Calculations on cubic HfSr₄P₄ (P-43n) with DFT-HSE06 yield a calculated minimum direct band gap of 2.25 eV, a calculated energy gap including spin-orbit interaction of 2.23 eV and a calculated minimum direct band gap with spin-orbit coupling of 2.23 eV.
Calculations on monoclinic Fe₃Te₄O₁₂ (P2₁/c) with DFT-HSE06 yield a calculated minimum direct band gap of 1.96 eV and a calculated energy gap including spin-orbit interaction of 1.94 eV.
With DFT-HSE06, we obtain for Na2CeVCl8 (P2/m) a calculated minimum direct band gap of 2.50 eV.
With r2SCAN+rVV10, we obtain for La3N2Br3 (Cmcm) a calculated minimum direct band gap of 1.87 eV.
With DFT-HSE06, we obtain for monoclinic TmHo₂Tl₃Se₆ (C2/m) (remark: 4f levels left out) a calculated minimum direct band gap of 2.16 eV, a calculated energy gap including spin-orbit interaction of 1.51 eV and a calculated minimum direct band gap with spin-orbit coupling of 1.92 eV.
Calculations on trigonal InLaTeO₆ (P312) with DFT-HSE06 yield a calculated minimum direct band gap of 4.77 eV, a calculated energy gap including spin-orbit interaction of 4.67 eV and a calculated minimum direct band gap with spin-orbit coupling of 4.76 eV.
Calculations on tetragonal ordered In₀.₇₅Ga₀.₂₅Sb (I-42m) with GW (G0W0@HSE06) yield a calculated minimum direct band gap of 0.44 eV, a Z factor at the valence band edge of 0.75 and a quasiparticle weight at the conduction band minimum of 0.76.
Calculations on triclinic C₁₀H₁₆Li₄N₂O₁₀ (P-1) with r2SCAN+rVV10 yield a calculated minimum direct band gap of 4.90 eV.